First-principles data

O3* → O2* + O* on acac-precovered Ir(111) (1.9 acac/nm²), 1.61 nm² cell, acac: acetylacetonate / rev-vdW-DF2 (remark: not checked against measurements; an adsorbed state may be short-lived; it may split as it lands) / reaction energy (each species adsorbed separately) -2.33 eV
reaction Al(N(CH3)2)(MeCp)* → Al(MeCp)* + N(CH3)2* on Al-terminated D023-ZrAl3(110) / optB88-vdW//rev-vdW-DF2 (remark: this method puts whole depositions too far uphill) / reaction energy (each species adsorbed separately) -0.08 eV
reaction CH3OH* + Br* → CH3O* + HBr* on the W(110) surface / optB88-vdW//rev-vdW-DF2 (remark: not checked against measurements) / reaction energy (each species adsorbed separately) 0.98 eV
fluorinated β-Ga2O3(010), with 11.6 F per nm², ligand transfer F* + SiF3Cl → Cl* + SiF4, which hands Cl to a top Ga atom (originally bonded to 3 F and 2 O), 1.37 nm² cell / rev-vdW-DF2//r2SCAN+rVV10 (remark: not checked against measurements; the ligand ends on another atom; the surface is metastable, as it has a lower form) / reaction energy (from the most strongly bound state found to the separated products) 0.34 eV
HfSiO4 (amorphous), reaction Si-O + HCl → Si-Cl + H-O of one molecule with one Si-O bond, single typical site: bond length 1.62 Å, Si under attack with 4 O neighbors, departing O with 2 Si neighbors and a bond angle of 138° / rev-vdW-DF2 on r2SCAN+rVV10 geometries (remark: the same calculation in r2SCAN+rVV10 missed its lab check on reaction energies; a learned potential made the glass; other bonds change too; the search is unsure in glasses with a metal; the attacked bond doesn't fully break) / reaction energy (from the free gas and the empty glass, negative if favourable) 1.48 eV
bare Si(100), with buckled dimers (p(2×2)), reaction MoO2Cl* → MoO2* + Cl* (further dissociation; following MoO2Cl2 → MoO2Cl* + Cl*; the grafted Mo is bonded to one Si of the surface), 1.18 nm² cell / HSE06-D3(BJ)//r2SCAN+rVV10 (remark: not checked against measurements; its electronic state is in doubt) / reaction energy (to the product, at the best site found) -0.22 eV
the reaction SiH2I2* → SiH2I* + I* on Si-terminated tetragonal WSi2(112) precovered with 4.0 N(CH3)2 per nm², 1.24 nm² cell / optB88-vdW//rev-vdW-DF2 (remark: not checked against measurements) / reaction energy (each species adsorbed separately) -0.93 eV
HI* dissociation into H* and I* on PF3-covered Rh(111) (PF3 coverage 3.0 nm⁻²), 1.01 nm² surface supercell / RPBE//rev-vdW-DF2 (remark: not checked against measurements) / reaction energy (each species adsorbed separately) -1.76 eV
reaction Ru(chd)(CO)3* → Ru(cyclo[CH2CHCHCHCHCH])(CO)3* + H* on Al/Ru-terminated RuAl(110), chd: 1,3-cyclohexadiene / RPBE//rev-vdW-DF2 (remark: this method puts whole depositions too far uphill; a ligand is bound by another atom than usual) / reaction energy (each species adsorbed separately) 0.16 eV
reaction Cu(Cp)* → Cu(cyclo[CCHCHCHCH])* + H* on Al/Cu-terminated η2-CuAl(001) (axes b < c < a) / rev-vdW-DF2 (remark: this method puts whole depositions too far uphill) / reaction energy (each species adsorbed separately) 0.15 eV
otherwise clean InAs(110) surface, reaction Ga(C2H5)2* → GaC2H5* + H* + C2H4(g) (β-hydride elimination; the group's β H atom goes to a surface In atom that is bonded to its site) at two bonded surface atoms (In-H and As-Ga(C2H5)2), surface cell area 1.57 nm² / HSE06-D3(BJ)//r2SCAN+rVV10 (remark: not checked against measurements) / reaction energy (to the separated products) 1.72 eV / reaction energy (to the adsorbed products, before desorption) 1.11 eV / desorption energy of the gaseous product 0.61 eV
reaction Mo(cyclo[CCHCHCHCH])(Cp)* → Mo(Cp)* + cyclo[CCHCHCHCH]* on Si-terminated Mo5Si3(110) / r2SCAN+rVV10//rev-vdW-DF2 (remark: this method puts whole depositions too far uphill) / reaction energy (each species adsorbed separately) -0.15 eV
SiH4(ads) → SiH3(ads) + H(ads) on HfSi(210) (Si termination, b < c < a setting) / rev-vdW-DF2 (remark: not checked against measurements) / reaction energy (each species adsorbed separately) -0.03 eV
reaction Ti(CH3)2Cp2* → Ti(CH3)2(Cp)* + (Cp)* on Si-terminated C49-TiSi2(021) (axes a < c < b) / optB88-vdW//rev-vdW-DF2 (remark: this method puts whole depositions too far uphill) / reaction energy (each species adsorbed separately) 0.08 eV
α-cristobalite SiO2(101) with 4.9 single silanols per nm², reaction O-SiH2I* + O → O-SiHI* + OH (hydrogen abstraction by a radical; following O-H* + SiH2I2 → O-SiH2I* + HI; the grafted Si is bonded to one O of the surface), 1.63 nm² cell / rev-vdW-DF2//r2SCAN+rVV10 (remark: not checked against measurements) / reaction energy (from the separated reactants to the separated products) -0.83 eV
*AlClI → *AlI + *Cl on NiAl(100) (Al-terminated) / rev-vdW-DF2 (remark: this method puts whole depositions too far uphill) / reaction energy (each species adsorbed separately) -0.48 eV
InGaZnO4 (amorphous, clean surface), etch step COF2(g) → COF (on 1 Ga and 1 O) + F (on 2 Zn), with the surface's O-Ga and In-O formed (COF2 breaking its C-F bond), 1.16 nm² supercell / HSE06-D3(BJ)//r2SCAN+rVV10 (remark: not checked against measurements; one patch of a glass that a learned potential made) / reaction energy (from the separated reactants to the product) -1.68 eV
bare β-Si3N4(0001), reaction SiCl3* → SiCl2* + Cl* (further dissociation; following Si2Cl6 → SiCl3* + SiCl3*; the grafted Si is bonded to one N of the surface; SiCl3 = trichlorosilyl), 1.50 nm² cell / ωB97M-V//r2SCAN+rVV10 (remark: not checked against measurements; the starting surface has a lower form) / reaction energy (to the product, at the best site found) -0.63 eV
Si2H6* → SiH3SiH2* + H* elementary reaction on Si-terminated IrSi ((011) facet, axes b < a < c) with an F precoverage of 5.1 per nm², 1.57 nm² surface supercell / optB88-vdW//rev-vdW-DF2 (remark: not checked against measurements; an adsorbed state may be short-lived; it may split as it lands; a bond is so stretched that an adsorbate may be little more than its pieces) / reaction energy (each species adsorbed separately) -1.42 eV
reaction Hf(HN(CH3)2)(NH2)(Cp)* → Hf(NH2)(Cp)* + HN(CH3)2* on Hf/N-terminated HfN(100) / RPBE//rev-vdW-DF2 (remark: this method puts whole depositions too far uphill) / reaction energy (each species adsorbed separately) -0.81 eV
GeSe2 (amorphous), reaction Se-Se + HCl → Se-Cl + H-Se of one molecule with one Se-Se bond, at one 2.44 Å bond picked as typical, with the attacked Se bonded to 1 Ge and 1 Se, and the leaving Se to 1 Ge and 1 Se at an angle of 93° to the bond / r2SCAN on r2SCAN+rVV10 geometries (remark: the same calculation in r2SCAN+rVV10 missed its lab check on reaction energies; a learned potential made the glass) / reaction energy (from the free gas and the empty glass, negative if favourable) 0.91 eV
the reaction HCOOH* → HCO* + OH* on Mo(321) precovered with 5.4 I per nm², 1.11 nm² cell / optB88-vdW//rev-vdW-DF2 (remark: not checked against measurements; the layer rearranges into a higher form than its reference, and a lower one may exist) / reaction energy (each species adsorbed separately) -1.54 eV
the reaction SiHCH3* → CH3* + SiH* on Ni/Si-terminated NiSi(010) (axes b < a < c) / r2SCAN+rVV10//rev-vdW-DF2 (remark: not checked against measurements) / reaction energy (each species adsorbed separately) -0.04 eV
reaction Al(CH3CH(CH2)CH3)3Cl* + Ni(tmeda)Cl* → Ni(CH3CH(CH2)CH3)(tmeda)Cl* + Al(CH3CH(CH2)CH3)2Cl* on Al-terminated Ni2Al3(10-11), tmeda: tetramethylethylenediamine / optB88-vdW//rev-vdW-DF2 (remark: this method puts whole depositions too far uphill) / reaction energy (each species adsorbed separately) 2.72 eV